## Li₂Pd₃Pt (C2/m)
Ziman's formula (on r²SCAN's electron-phonon coupling, with PBEsol's spin-orbit correction) results
d ln ρe-ph/dT at T = 300 K (r2SCAN, SOC-corrected where applicable): 0.355 % per K

## La3As2Te (C2/m), spin-orbit: if heavy
Ziman's formula (on r²SCAN's electron-phonon coupling, with PBEsol's spin-orbit correction) results
d ln ρe-ph/dT at T = 300 K (r2SCAN, SOC-corrected where applicable): 0.353 % per K

## AuIn₃Zr₄ (P4/mmm)
Ziman's formula (on r²SCAN's electron-phonon coupling, with PBEsol's spin-orbit correction) results
d ln ρe-ph/dT at T = 300 K (r2SCAN, SOC-corrected where applicable): 0.352 % per K

## AuSr₂ (Pnnm)
Ziman's formula (on r²SCAN's electron-phonon coupling, with PBEsol's spin-orbit correction) results
d ln ρe-ph/dT at T = 300 K (r2SCAN, SOC-corrected where applicable): 0.339 % per K